Simulation summary

With r²SCAN+U+rVV10, we obtain for Cs3CoBr5 (100) [I4/mcm] (Cs termination above 2 Br) a filled surface states above valence top of 0.15 eV and a tensile surface stress averaged over directions of 0.2 N/m.
Calculations on Ba2Cu2O3 (111) [C2/m] (O termination above Cu) with r²SCAN yield a filled surface states above valence top of 0.27 eV and a tensile surface stress averaged over directions of 0.5 N/m.
Calculations on NiPtF6 (0001) [R-3] (a half-occupied layer of Ni termination above 3 F) with r²SCAN+U yield a filled surface states above valence top of 1.32 eV and a tensile surface stress averaged over directions of -1.5 N/m.
With r²SCAN+U, we obtain for MnPtF6 (0001) [R-3] (a half-occupied layer of Mn termination above 3 F) a filled surface states above valence top of 0.43 eV and a tensile surface stress averaged over directions of -1.0 N/m.
Calculations on NaVSi2O6 pyroxene (110) (O termination above VO) with r²SCAN+U yield a filled surface states above valence top of 0.45 eV and a tensile surface stress averaged over directions of 1.2 N/m.
With r²SCAN+U, we obtain for Y2MgMnO6 (31-1) [C2/m] (2 O termination above O) a filled surface states above valence top of 0.39 eV, an empty surface states below conduction bottom of 0.87 eV and a tensile surface stress averaged over directions of 0.8 N/m.
With r²SCAN, we obtain for gallium vanadate (100) [C2/m] (O termination above V) a filled surface states above valence top of 0.37 eV and a tensile surface stress averaged over directions of -0.3 N/m.
With r²SCAN+U, we obtain for the (100) face of holmium orthoferrite (HoFeO3) (2 O termination above Ho) (remark: 4f levels left out) a filled surface states above valence top of 0.24 eV and a tensile surface stress averaged over directions of 0.9 N/m.
Calculations on CaCoP2O7 (001) [P-1] (O termination above O and CaP) with r²SCAN+U yield a filled surface states above valence top of 0.44 eV and a tensile surface stress averaged over directions of 0.8 N/m.
Calculations on rubidium hexafluorozirconate (01-11) [P-3m1] (2 F termination above F) with r²SCAN yield a filled surface states above valence top of 0.23 eV and a tensile surface stress averaged over directions of 0.3 N/m.
With r²SCAN, we obtain for the (20-1) surface of Bi2P4O13 [C2/c] (ending in O over O and 2 O) a filled surface states above valence top of 0.79 eV, an empty surface states below conduction bottom of 0.26 eV and a tensile surface stress averaged over directions of -0.4 N/m.
With r²SCAN, we obtain for strontium chromate (011) [P21/c] (O termination above O and Sr) a filled surface states above valence top of 0.12 eV and a tensile surface stress averaged over directions of 0.9 N/m.
Calculations on double perovskite Ba2ScNbO6 (110) (a half-occupied layer of O termination above a half-occupied layer of O and Ba2ScNbO2) with r²SCAN yield a filled surface states above valence top of 0.22 eV and a tensile surface stress averaged over directions of -0.2 N/m.
Calculations on rubidium manganese trichloride (211) [Pm-3m] (a half-occupied layer of Cl termination above RbMnCl) with r²SCAN+U yield a filled surface states above valence top of 0.43 eV and a tensile surface stress averaged over directions of 0.1 N/m.
With r²SCAN, we obtain for the (100) surface of LaErS3 [P21/m] (ending in S over Er (out of ErS), S (out of ErS) and LaS) (remark: 4f levels left out) a filled surface states above valence top of 0.41 eV and a tensile surface stress averaged over directions of 0.3 N/m.
Calculations on Mg4TiN4 (-221) [P-1] (MgN (out of Mg4TiN4) termination above Mg3TiN3 (out of Mg4TiN4) and Mg4TiN4) with r²SCAN yield a filled surface states above valence top of 0.63 eV, an empty surface states below conduction bottom of 0.66 eV and a tensile surface stress averaged over directions of -0.8 N/m.
With r²SCAN, we obtain for the (101) surface of Ti2Pt2AlSb [I-42d] (ending in half a plane of Pt over TiSb) a filled surface states above valence top of 0.33 eV, an empty surface states below conduction bottom of 0.51 eV and a tensile surface stress averaged over directions of 1.9 N/m.
Calculations on the (001) surface of LaP7 [P21/c] (ending in P over P, P and P) with r²SCAN yield a filled surface states above valence top of 0.61 eV and a tensile surface stress averaged over directions of 1.2 N/m.
With r²SCAN, we obtain for silver plumbite (20-1) [C2/c] (a half-occupied layer of PbO2 termination above 2 Ag, PbO2 and 2 Ag) a filled surface states above valence top of 0.31 eV and a tensile surface stress averaged over directions of 0.0 N/m.
Calculations on BaW2O6 (11-1) [C2/m] (2 O termination above W) with r²SCAN+U yield a filled surface states above valence top of 0.27 eV and a tensile surface stress averaged over directions of 1.0 N/m.
Calculations on Y4Zr3O12 (01-2) [P-1] (3 O termination above O) with r²SCAN yield a filled surface states above valence top of 0.45 eV and a tensile surface stress averaged over directions of 1.9 N/m.
Calculations on the (100) face of celestine (strontium sulfate) (O termination above Sr) with r²SCAN yield a filled surface states above valence top of 0.41 eV and a tensile surface stress averaged over directions of 0.6 N/m.
Calculations on Al5C3N (10-10) [P63/mmc] (Al3C2 termination above Al4C2N2) with r²SCAN yield a filled surface states above valence top of 0.63 eV and a tensile surface stress averaged over directions of 0.2 N/m.
Calculations on BaPd2Se4 (010) [P21/m] (a half-occupied layer of PdSe2 termination above BaPdSe2) with r²SCAN+rVV10 yield a filled surface states above valence top of 0.24 eV and a tensile surface stress averaged over directions of 0.0 N/m.
Calculations on MgH2Se2O8 (010) [P21/c] (a half-occupied layer of O termination above Se, O, a half-occupied layer of O, O, H, Mg, H, O, 2 O, O, Se, Se, O, 2 O and O) with r²SCAN yield a filled surface states above valence top of 0.94 eV and a tensile surface stress averaged over directions of -0.1 N/m.
Calculations on Ca2TiO4 (100) [I4/mmm] (Ca2TiO4 termination above Ca2TiO4) with r²SCAN yield a filled surface states above valence top of 0.19 eV and a tensile surface stress averaged over directions of 1.4 N/m.
Calculations on Ag3F8 (11-1) [P21/c] (a half-occupied layer of F termination above F, Ag, a half-occupied layer of F and F) with r²SCAN yield a filled surface states above valence top of 0.17 eV and a tensile surface stress averaged over directions of 0.0 N/m.
Calculations on ordered Sb2Se0.75S2.25 (011) [P-1] (2 S termination above Se) with r²SCAN+rVV10 yield a filled surface states above valence top of 0.12 eV and a tensile surface stress averaged over directions of 0.2 N/m.
Calculations on rhombohedral K2LiAlF6 (11-20) [R-3m] (2 F termination above K2LiAlF2) with r²SCAN yield a filled surface states above valence top of 0.56 eV, an empty surface states below conduction bottom of 0.83 eV and a tensile surface stress averaged over directions of 0.0 N/m.
Calculations on PdZrF6 (10-11) [R-3] (a half-occupied layer of Pd termination above F) with r²SCAN yield a filled surface states above valence top of 0.32 eV, an empty surface states below conduction bottom of 0.21 eV and a tensile surface stress averaged over directions of 0.0 N/m.
With r²SCAN+rVV10, we obtain for the (22-1) surface of C10H10Cl4MnN2 [C2/c] (ending in H (out of HCl) over half a plane of H, Cl (out of HCl) and CH) a filled surface states above valence top of 0.15 eV, an empty surface states below conduction bottom of 0.24 eV and a tensile surface stress averaged over directions of 0.3 N/m.
Calculations on BaTb2S4 (001) [Pnma] (S termination above BaS) with r²SCAN+rVV10 (remark: 4f levels left out) yield a filled surface states above valence top of 0.13 eV and a tensile surface stress averaged over directions of 0.4 N/m.